[r²SCAN+rVV10] wurtzite Al₀.₆₇Sc₀.₃₃N(0001) film sandwiched between two Ir(110) electrodes under short-circuit boundary conditions, 8 cation planes thick, ordered alloy with zigzag chains of the rarer cation, fcc Ir strained to fit the film, abrupt single-domain model, at the interface that the polarization points away from (remark: not checked against measurements): areal density of contacts between aluminum in the film and iridium in the electrode = 12.1 per nm², shortest distance from a film aluminum atom to an electrode iridium atom = 2.78 Å, mean interfacial bond length between film Al and electrode Ir = 2.99 Å
[r²SCAN+rVV10] hexagonal wurtzite AlN(0001) slab between the O-terminated (100) surfaces of two IrO₂ electrodes shorted together, 8 cation planes thick, rutile IrO2 strained to fit the film, single domain, at the interface that the polarization points toward (remark: not checked against measurements; an electrode reconstructed; an interface reacted): areal density of contacts between aluminum in the film and iridium in the electrode = 8.4 per nm², shortest distance from a film aluminum atom to an electrode iridium atom = 2.46 Å, mean interfacial bond length between film Al and electrode Ir = 2.76 Å